Relaxed structures from a DFT study of Cd on Al's site at the P core of the 30° Shockley partial in AlP (F-43m)

They can include metastable forms and reference structures, such as a clean host or a free molecule. Learned potentials proposed many of the starting structures, and made any amorphous part.

The defect in the dipole's cell (Al287CdP288, charge -1), relaxed in r2SCAN:
576
Lattice="20.7067 -18.9869 0.9243 19.6401 18.9869 -0.847 0 0 15.4947" pbc="T T T"
P 12.066 9.092 -0.369
Al 27.742 9.871 -0.305
P 16.599 5.921 -0.201
P 23.32 5.912 -0.172
Al 18.839 6.701 -0.17
Al 25.55 6.698 -0.226
P 18.815 9.073 -0.183
P 25.519 9.067 -0.229
Al 14.319 9.868 -0.25
Al 21.052 9.858 -0.179
P 14.346 12.244 -0.226
Al 16.596 13.029 -0.151
Al 23.286 13.019 -0.174
Al 23.387 3.543 -0.116
P 21.054 12.229 -0.144
P 16.659 15.402 -0.065
P 23.308 15.389 -0.101
Al 14.684 0.383 0.019
Al 21.279 0.384 0.029
Al 18.909 16.206 -0.044
P 16.959 -3.557 0.199
Al 25.949 -2.758 0.217
Al 12.563 -2.812 0.26
P 28.295 -6.699 0.368
P 30.561 -3.469 0.36
Al 10.361 -6.073 0.45
Al 30.541 -5.864 0.456
P 10.4 -3.755 0.452
P 8.101 -6.764 0.573
Al 5.885 -2.786 0.688
Al 32.832 -2.721 0.791
P 5.898 -0.403 0.799
Al 3.753 0.433 0.911
P 39.806 -0.406 1.023
Al 37.587 0.394 1.086
P 33.003 -0.365 1.175
P 4.081 2.787 1.156
Al 6.366 3.547 1.222
P 6.419 5.924 1.321
Al 33.314 3.615 1.415
P 33.352 5.977 1.455
Al 8.681 6.695 1.494
Al 10.941 9.902 1.549
P 9.196 -0.623 1.606
P 10.999 2.864 1.561
P 31.087 2.921 1.57
P 13.227 5.944 1.642
Al 28.884 6.76 1.598
P 28.87 9.118 1.616
Al 13.241 3.567 1.703
P 26.673 5.925 1.705
Al 15.468 6.717 1.723
P 15.454 9.089 1.699
Al 24.4 9.851 1.716
P 24.391 12.217 1.747
P 29.005 -0.417 1.85
P 17.791 2.757 1.822
P 24.511 2.757 1.825
Al 20.025 3.541 1.834
Al 26.733 3.552 1.759
P 19.963 5.912 1.774
Al 22.197 6.697 1.764
P 22.168 9.067 1.755
Al 17.697 9.868 1.752
P 17.711 12.24 1.787
Al 19.951 13.029 1.803
Al 24.648 0.388 1.935
P 20.002 15.402 1.886
Al 22.24 16.206 1.862
P 15.71 -0.397 2.033
P 22.426 -0.407 1.967
Al 17.929 0.389 1.983
P 18.091 -16.218 2.127
Al 20.324 -15.418 2.088
P 20.328 -3.56 2.105
Al 15.84 -2.763 2.138
Al 22.562 -2.774 2.107
Cd 11.436 0.426 2.095
P 20.392 -13.045 2.165
Al 22.634 -12.256 2.173
Al 15.94 -12.239 2.224
P 22.656 -9.882 2.201
Al 18.174 -9.085 2.205
Al 24.901 -9.095 2.242
P 18.152 -6.716 2.19
P 24.893 -6.722 2.215
Al 20.385 -5.929 2.172
P 13.626 -3.568 2.239
P 27.096 -3.555 2.191
Al 29.337 -2.731 2.228
Al 31.064 0.646 2.17
P 15.944 -9.872 2.251
Al 13.674 -5.934 2.273
Al 27.137 -5.925 2.282
Al 9.211 -2.886 2.292
P 29.406 -9.9 2.378
Al 11.469 -9.106 2.379
P 11.455 -6.748 2.412
P 31.668 -6.693 2.423
Al 6.977 -5.986 2.52
Al 33.929 -5.936 2.626
P 6.989 -3.632 2.573
Al 7.24 0.377 2.596
P 33.982 -3.563 2.711
Al 36.251 -2.781 2.804
P 2.743 -0.405 2.867
Al 0.534 0.402 2.924
P 36.464 -0.414 3.001
Al 34.244 0.364 3.099
P 7.539 2.709 3.138
P 34.391 2.756 3.317
Al 32.239 6.746 3.412
Al 9.823 3.485 3.452
Al 30.032 3.68 3.542
P 9.806 5.884 3.471
P 29.993 6.03 3.53
P 12.065 9.086 3.509
Al 12.059 6.695 3.556
Al 25.554 6.71 3.645
P 25.525 9.079 3.643
Al 14.316 9.871 3.625
Al 27.752 9.884 3.566
P 14.392 2.747 3.682
P 27.855 2.759 3.687
Al 16.638 3.536 3.739
P 16.593 5.912 3.673
P 23.325 5.917 3.699
Al 18.834 6.697 3.705
P 18.817 9.072 3.69
Al 21.055 9.861 3.696
P 14.338 12.249 3.652
P 21.067 12.236 3.729
Al 16.588 13.03 3.726
Al 23.302 13.029 3.699
Al 27.964 0.371 3.821
P 21.162 2.755 3.778
Al 23.387 3.546 3.754
P 16.643 15.402 3.817
P 23.357 15.406 3.772
Al 18.892 16.203 3.834
P 19.088 -0.404 3.911
P 25.741 -0.406 3.902
Al 21.302 0.387 3.892
P 21.43 -16.211 4.019
Al 23.679 -15.414 4.026
Al 19.2 -2.771 4.034
Al 14.548 0.381 3.968
Al 16.973 -15.425 4.077
P 17.04 -13.048 4.146
P 23.752 -13.041 4.113
Al 19.273 -12.254 4.109
P 19.29 -9.88 4.139
Al 21.528 -9.091 4.134
P 21.513 -6.719 4.116
Al 17.031 -5.932 4.13
Al 23.754 -5.934 4.139
P 16.978 -3.565 4.068
P 23.7 -3.564 4.064
Al 25.939 -2.765 4.097
Al 26.005 -12.257 4.173
P 26.035 -9.878 4.191
Al 14.828 -9.093 4.198
P 14.807 -6.73 4.192
P 28.298 -6.694 4.242
P 30.574 -3.458 4.229
Al 12.512 -2.798 4.2
P 12.369 -0.474 4.225
P 12.602 -9.886 4.284
Al 28.285 -9.082 4.292
Al 10.306 -5.91 4.331
Al 30.545 -5.859 4.328
P 10.258 -3.511 4.336
P 8.095 -6.74 4.445
Al 5.961 -2.793 4.55
P 6.226 -0.416 4.634
Al 32.866 -2.749 4.653
Al 3.966 0.393 4.764
Al 31.126 0.646 4.762
P 39.745 -0.408 4.909
Al 37.531 0.396 4.976
P 4.119 2.765 5.022
P 33.193 -0.427 5.068
Al 6.387 3.537 5.068
P 6.427 5.918 5.185
Al 33.337 3.62 5.28
P 33.36 5.981 5.331
Al 8.679 6.702 5.367
Al 10.941 9.904 5.422
P 10.981 2.673 5.492
P 31.129 2.902 5.455
P 13.199 5.896 5.519
Al 28.879 6.767 5.481
P 28.867 9.122 5.491
Al 13.237 3.511 5.592
Al 26.723 3.555 5.61
P 19.968 5.914 5.647
P 26.669 5.928 5.575
Al 15.449 6.691 5.594
Al 22.202 6.699 5.637
P 15.443 9.069 5.57
P 22.171 9.069 5.628
Al 17.689 9.857 5.624
Al 24.403 9.853 5.59
P 24.394 12.221 5.626
P 17.801 2.758 5.69
P 24.503 2.758 5.695
Al 20.033 3.544 5.705
P 17.71 12.232 5.657
Al 19.95 13.026 5.672
P 20.007 15.4 5.75
Al 22.244 16.209 5.721
P 29.184 -0.354 5.753
Al 17.975 0.391 5.837
Al 24.619 0.388 5.819
P 15.774 -0.409 5.863
P 22.405 -0.409 5.85
P 18.077 -16.217 6
Al 20.313 -15.417 5.963
P 20.388 -13.043 6.039
Al 22.628 -12.248 6.047
Al 20.385 -5.93 6.048
P 20.326 -3.562 5.985
Al 15.858 -2.777 6
Al 22.558 -2.775 5.983
Al 15.945 -12.236 6.098
P 15.945 -9.869 6.129
P 22.657 -9.875 6.074
Al 18.175 -9.085 6.081
Al 24.903 -9.088 6.117
P 18.152 -6.716 6.069
P 24.901 -6.712 6.088
Al 13.689 -5.97 6.142
P 13.655 -3.616 6.098
P 27.12 -3.535 6.061
Al 29.366 -2.695 6.1
Al 11.268 0.368 6.118
Al 11.469 -9.114 6.22
P 11.458 -6.756 6.215
Al 27.147 -5.91 6.155
P 29.405 -9.896 6.254
P 31.665 -6.692 6.298
Al 6.981 -5.987 6.405
Al 9.208 -2.891 6.402
Al 33.924 -5.934 6.51
P 6.982 -3.627 6.484
P 33.971 -3.561 6.609
Al 36.238 -2.775 6.688
P 2.771 -0.398 6.668
Al 0.554 0.402 6.75
Al 7.129 0.413 6.706
P 36.425 -0.405 6.913
Al 34.205 0.415 7.035
P 7.505 2.753 7.034
P 9.217 -0.583 7.099
P 34.395 2.786 7.202
P 9.808 5.871 7.334
Al 32.234 6.755 7.284
Al 9.808 3.477 7.351
Al 30.009 3.634 7.392
P 29.999 5.997 7.394
Al 12.059 6.692 7.43
P 12.064 9.082 7.381
Al 27.743 9.872 7.443
P 16.597 5.919 7.545
Al 25.551 6.7 7.521
P 25.52 9.069 7.518
Al 14.317 9.863 7.498
P 14.345 12.24 7.522
Al 27.989 0.418 7.637
P 14.427 2.752 7.56
P 27.824 2.782 7.551
Al 16.663 3.549 7.609
Al 23.389 3.544 7.631
P 23.322 5.914 7.575
Al 18.838 6.701 7.577
P 18.815 9.072 7.564
Al 21.053 9.858 7.569
P 21.055 12.23 7.604
Al 16.594 13.027 7.596
Al 23.288 13.018 7.574
P 23.31 15.39 7.647
P 25.77 -0.396 7.748
P 21.162 2.754 7.655
P 16.659 15.4 7.683
Al 18.909 16.205 7.704
P 19.07 -0.403 7.803
Al 14.702 0.396 7.796
Al 21.291 0.385 7.779
P 21.437 -16.212 7.883
Al 23.688 -15.417 7.885
P 23.709 -3.559 7.935
Al 19.196 -2.771 7.912
P 12.544 -0.451 7.932
Al 16.981 -15.42 7.957
P 17.044 -13.045 8.022
P 23.752 -13.044 7.977
Al 19.275 -12.252 7.985
Al 26.006 -12.267 8.04
P 19.295 -9.88 8.012
Al 21.531 -9.09 8.009
P 21.519 -6.718 7.989
Al 17.026 -5.932 8.008
Al 23.759 -5.93 8.011
P 16.97 -3.563 7.95
Al 12.565 -2.825 8.038
Al 25.949 -2.757 7.963
P 26.034 -9.885 8.063
Al 14.821 -9.097 8.078
P 14.8 -6.732 8.08
P 28.293 -6.698 8.117
P 30.56 -3.47 8.107
P 12.584 -9.865 8.159
Al 28.282 -9.085 8.167
Al 10.364 -6.078 8.198
Al 30.54 -5.864 8.204
P 10.399 -3.754 8.205
P 8.103 -6.761 8.32
Al 5.888 -2.793 8.429
Al 32.831 -2.721 8.538
P 5.935 -0.409 8.557
Al 3.777 0.427 8.664
P 39.807 -0.407 8.769
Al 37.587 0.393 8.833
P 33.002 -0.366 8.922
P 4.087 2.784 8.904
Al 6.367 3.55 8.966
P 6.418 5.925 9.068
Al 33.314 3.614 9.162
P 33.352 5.975 9.202
Al 8.681 6.686 9.241
P 11.024 2.713 9.349
P 31.087 2.921 9.318
Al 28.885 6.76 9.345
Al 10.94 9.898 9.296
P 9.253 -0.595 9.373
P 13.211 5.915 9.391
P 15.447 9.075 9.447
P 28.87 9.119 9.363
Al 13.267 3.539 9.464
Al 26.734 3.553 9.507
P 19.965 5.914 9.521
P 26.674 5.926 9.452
Al 15.46 6.7 9.47
Al 22.2 6.7 9.512
P 22.171 9.071 9.502
Al 17.692 9.861 9.499
Al 24.404 9.856 9.464
P 17.708 12.235 9.534
P 24.398 12.225 9.495
P 29.005 -0.417 9.597
P 17.796 2.757 9.57
P 24.513 2.758 9.572
Al 20.031 3.543 9.581
Al 19.949 13.027 9.55
P 20.001 15.4 9.633
Al 22.239 16.205 9.61
P 22.435 -0.407 9.716
Al 17.949 0.391 9.733
Al 24.654 0.389 9.683
Al 20.324 -15.418 9.835
P 15.731 -0.402 9.786
Al 11.36 0.384 9.756
P 18.091 -16.218 9.874
P 20.391 -13.045 9.912
Al 22.631 -12.256 9.919
P 22.654 -9.882 9.948
P 18.158 -6.721 9.939
Al 20.39 -5.931 9.92
P 20.335 -3.563 9.854
P 27.095 -3.553 9.938
Al 15.855 -2.771 9.888
Al 22.567 -2.774 9.855
Al 31.063 0.646 9.917
Al 15.941 -12.245 9.972
P 15.948 -9.88 9.999
Al 18.177 -9.089 9.953
Al 24.899 -9.094 9.989
P 24.892 -6.721 9.962
Al 13.68 -5.949 10.024
Al 27.135 -5.921 10.029
P 13.64 -3.58 9.995
Al 29.336 -2.73 9.975
P 29.406 -9.907 10.124
Al 11.471 -9.11 10.126
Al 9.23 -2.9 10.059
P 11.457 -6.75 10.16
P 31.667 -6.696 10.17
Al 6.985 -5.977 10.268
P 6.999 -3.614 10.319
Al 33.927 -5.938 10.373
Al 7.241 0.395 10.372
P 33.981 -3.565 10.458
Al 36.25 -2.783 10.55
P 2.745 -0.405 10.611
P 36.462 -0.415 10.746
Al 0.534 0.402 10.668
Al 34.242 0.364 10.845
P 7.541 2.719 10.889
P 34.391 2.756 11.064
Al 9.828 3.46 11.228
P 9.815 5.86 11.204
Al 32.24 6.744 11.159
Al 30.032 3.68 11.289
P 29.993 6.029 11.277
Al 12.061 6.689 11.308
P 12.064 9.08 11.255
Al 27.753 9.886 11.313
P 14.402 2.75 11.442
P 27.855 2.759 11.434
P 16.592 5.911 11.421
P 23.326 5.918 11.446
Al 25.555 6.712 11.392
P 18.816 9.071 11.437
P 25.526 9.081 11.39
Al 14.315 9.867 11.373
Al 21.055 9.861 11.443
P 14.337 12.245 11.398
Al 23.302 13.03 11.448
P 21.165 2.756 11.526
Al 16.651 3.537 11.49
Al 23.389 3.548 11.501
Al 18.835 6.698 11.453
P 21.067 12.236 11.476
Al 16.587 13.028 11.473
P 23.356 15.407 11.519
Al 21.313 0.388 11.639
Al 27.965 0.372 11.569
P 16.642 15.4 11.564
Al 18.889 16.202 11.58
P 19.103 -0.406 11.656
P 25.743 -0.405 11.651
Al 14.535 0.386 11.687
P 21.43 -16.211 11.766
Al 16.973 -15.426 11.824
Al 23.679 -15.414 11.773
P 16.987 -3.569 11.816
P 23.702 -3.564 11.814
Al 19.208 -2.774 11.781
Al 25.94 -2.764 11.846
P 12.273 -0.407 11.804
P 17.041 -13.05 11.895
P 23.75 -13.041 11.858
Al 19.273 -12.254 11.857
Al 26.001 -12.255 11.919
P 19.291 -9.881 11.888
P 26.033 -9.876 11.937
Al 14.831 -9.102 11.945
Al 21.529 -9.091 11.883
P 14.815 -6.741 11.937
P 21.514 -6.72 11.865
Al 17.037 -5.936 11.877
Al 23.755 -5.934 11.887
Al 12.496 -2.773 11.914
P 12.604 -9.888 12.032
Al 28.283 -9.078 12.034
P 28.297 -6.691 11.986
P 30.573 -3.458 11.976
Al 10.311 -5.917 12.082
Al 30.545 -5.858 12.074
P 10.26 -3.515 12.095
P 8.096 -6.736 12.194
Al 5.959 -2.789 12.302
Al 32.866 -2.749 12.4
P 6.216 -0.412 12.385
Al 3.956 0.396 12.511
Al 31.126 0.646 12.51
P 39.74 -0.408 12.65
Al 37.528 0.396 12.721
P 33.193 -0.427 12.815
P 4.115 2.767 12.768
Al 6.381 3.542 12.827
P 6.425 5.922 12.927
Al 33.337 3.62 13.027
P 33.36 5.981 13.08
Al 8.679 6.708 13.098
P 10.975 2.685 13.25
P 31.129 2.902 13.203
Al 28.879 6.767 13.228
P 28.867 9.122 13.238
Al 10.941 9.906 13.167
P 13.199 5.897 13.27
P 26.669 5.928 13.322
Al 15.45 6.692 13.345
P 15.444 9.069 13.318
Al 24.402 9.851 13.338
P 17.803 2.759 13.441
P 24.503 2.758 13.443
Al 13.236 3.513 13.354
Al 26.723 3.555 13.357
P 19.968 5.914 13.394
Al 22.202 6.698 13.384
P 22.17 9.068 13.375
Al 17.69 9.857 13.372
P 17.709 12.232 13.404
P 24.392 12.218 13.373
Al 19.95 13.026 13.42
P 29.185 -0.354 13.502
Al 20.034 3.544 13.454
P 20.004 15.4 13.496
Al 22.241 16.21 13.469
P 15.766 -0.407 13.577
P 22.406 -0.409 13.601
Al 17.968 0.391 13.565
Al 24.62 0.389 13.569
P 18.076 -16.217 13.748
Al 20.312 -15.416 13.71
P 20.326 -3.562 13.735
Al 15.851 -2.774 13.737
Al 22.559 -2.775 13.732
P 20.387 -13.043 13.787
Al 15.945 -12.236 13.847
Al 22.628 -12.247 13.794
P 22.657 -9.874 13.822
Al 18.176 -9.085 13.83
P 18.152 -6.716 13.819
P 24.901 -6.712 13.837
Al 20.385 -5.93 13.797
P 13.646 -3.607 13.808
P 27.12 -3.535 13.809
Al 29.366 -2.695 13.848
Al 11.232 0.365 13.831
P 15.946 -9.87 13.879
Al 24.903 -9.088 13.865
Al 13.686 -5.963 13.87
Al 27.147 -5.91 13.902
P 29.405 -9.892 13.989
Al 11.469 -9.115 13.967
P 11.459 -6.759 13.964
P 31.665 -6.69 14.043
Al 6.978 -5.988 14.155
P 6.973 -3.631 14.234
Al 9.194 -2.886 14.159
Al 33.925 -5.934 14.256
P 33.971 -3.561 14.355
Al 36.238 -2.775 14.435
P 2.755 -0.398 14.408
Al 0.543 0.404 14.493
Al 7.118 0.416 14.459
P 36.425 -0.405 14.661
P 9.19 -0.593 14.837
Al 34.206 0.415 14.782
P 7.502 2.76 14.78
P 34.395 2.786 14.95
Al 32.234 6.756 15.032
Al 9.8 3.526 15.103
Al 30.009 3.635 15.139
P 9.798 5.912 15.061
P 29.999 5.997 15.141
Al 12.059 6.704 15.181
P 14.423 2.751 15.312
P 27.824 2.782 15.298
Al 27.988 0.417 15.386
P 21.159 2.753 15.404
Al 16.654 3.549 15.359
P 12.569 -0.487 15.534
P 19.054 -0.401 15.543
P 25.769 -0.396 15.497
P 21.434 -16.211 15.629
Al 23.684 -15.415 15.633
Al 16.981 -15.419 15.705
P 23.753 -13.042 15.723
Al 19.276 -12.251 15.733
P 21.518 -6.718 15.738
P 23.709 -3.56 15.684
Al 19.186 -2.768 15.657
P 17.044 -13.044 15.771
Al 26.009 -12.267 15.789
P 19.295 -9.879 15.761
P 26.035 -9.885 15.81
Al 14.817 -9.087 15.823
Al 21.532 -9.089 15.758
P 14.792 -6.72 15.819
Al 17.02 -5.926 15.753
Al 23.759 -5.93 15.759
P 12.583 -9.864 15.907
Al 28.285 -9.087 15.911
